According to r2SCAN molecular dynamics, one impact of a neutral 25 eV Ar atom on initially bare TiN(100), after adding 8.4 Cl per nm² (incident along the normal, aimed at a point 0.1 Å from the highest atom, which is Cl, on a line that passes 0.10 Å from Cl 2.2 Å above the top and 0.10 Å from Ti at the top, slab at 0 K) (remark: one trajectory, not a mean) has a kinetic energy of all atoms neither sputtered nor reflected at the end of the run (297 fs) of 7.39 eV, a potential energy change at the end of the simulation (297 fs) of 7.39 eV and an accumulated damping loss E_damp to the surrounding solid at the last time step (t = 297 fs) of 8.29 eV.
At the r2SCAN molecular dynamics level, one impact of a neutral 5 eV F atom on SiO2 (amorphous, 1.4 free OH/nm²) (incident along the normal, aimed at a point 0.1 Å from the highest Si atom, on a line that passes 1.28 Å from O at the top and 1.96 Å from H 0.1 Å above the top, slab at 0 K) (remark: the total energy wasn't well conserved; one trajectory, not a mean; a learned potential made the glass) shows a kinetic energy of all atoms neither sputtered nor reflected at the end of the run (418 fs) of 1.98 eV, a potential energy change at the end of the simulation (418 fs) of 0.33 eV and an accumulated damping loss E_damp to the surrounding solid at the last time step (t = 418 fs) of 2.57 eV.
At the r2SCAN molecular dynamics level, one impact of a neutral 50 eV Ar atom on bare W(110) (incident at 75° from the normal, on a line that passes 1.79 Å from W at the top and 1.24 Å from W at the top, slab at 0 K) (remark: the error in the total energy is over a tenth of the energy lost; one trajectory, not a mean) shows a kinetic energy of all atoms neither sputtered nor reflected at the end of the run (225 fs) of 0.27 eV, a potential energy change at the end of the simulation (225 fs) of 0.18 eV and an accumulated damping loss E_damp to the surrounding solid at the last time step (t = 225 fs) of 0.10 eV.
According to r2SCAN molecular dynamics, one impact of a neutral 25 eV Ar atom on clean MgO(100) (incident along the normal, aimed at a point 0.1 Å from the highest Mg atom, on a line that passes 0.10 Å from Mg at the top and 0.09 Å from O 2.1 Å below the top, slab at 0 K) (remark: the total energy wasn't well conserved; one trajectory, not a mean) has a kinetic energy of all atoms neither sputtered nor reflected at the end of the run (217 fs) of 7.29 eV, a potential energy change at the end of the simulation (217 fs) of 7.58 eV and an accumulated damping loss E_damp to the surrounding solid at the last time step (t = 217 fs) of 7.01 eV.